Simulation summary

Calculations on the gas-phase dissociative ionization e⁻ + CHClI2 → CClI2 + H⁺ + 2 e⁻ with r²SCAN-D4//ωB97X-D3(BJ) yield a thermochemical threshold Eth(0 K) of 17.24 eV.
With r²SCAN-D4//ωB97X-D3(BJ), we obtain for gas-phase negative ion formation via e⁻ + CF3Br → CF2Br⁻ + F (remark: not checked against measurements) a thermochemical threshold Eth(0 K) of 2.93 eV.
With PBE0-D3(BJ)//ωB97X-D3(BJ), we obtain for the gas-phase ion-pair formation e⁻ + SnF(dmamp) → SnF⁻ + dmamp⁺ (rearranged) + e⁻ (dmamp: 1-dimethylamino-2-methyl-2-propoxo) (remark: not checked against measurements) a thermochemical threshold Eth(0 K) of 7.78 eV.
With CCSD(T)//ωB97X-D3(BJ), we obtain for the electron-induced heterolytic dissociation FeBr(CO)2 → FeBr(CO)⁻ + CO⁺ in the gas phase (remark: not checked against measurements; a ground state's spin is unsure) a thermochemical threshold Eth(0 K) of 13.03 eV.
Calculations on the gas-phase dissociative electron attachment e⁻ + CH2FCH=CH2 → C2H3 + CH2F⁻ (parent molecule: 3-fluoropropene) with PBE0-D3(BJ)//ωB97X-D3(BJ) (remark: not checked against measurements) yield a thermochemical threshold Eth(0 K) of 4.21 eV.
With CCSD(T)//ωB97X-D3(BJ), we obtain for the gas-phase dissociative ionization e⁻ + Ir(OMe)3 → Ir(OMe)2⁺ + OCH3 + 2 e⁻ (remark: not checked against measurements) a thermochemical threshold Eth(0 K) of 10.08 eV.
With B2GP-PLYP-D3(BJ)//ωB97X-D3(BJ), we obtain for the gas-phase dissociative ionization e⁻ + Ni(NMe2)2 → Ni(NMe2)⁺ + NMe2 + 2 e⁻ (remark: not checked against measurements; a ground state's spin is unsure) a thermochemical threshold Eth(0 K) of 9.17 eV.
With B2GP-PLYP-D3(BJ)//ωB97X-D3(BJ), we obtain for the gas-phase dissociative ionization e⁻ + Ir(MeCp) → Ir + MeCp⁺ + 2 e⁻ (remark: not checked against measurements; includes a large, rough spin-orbit shift; a ground state's spin is unsure) a thermochemical threshold Eth(0 K) of 10.93 eV.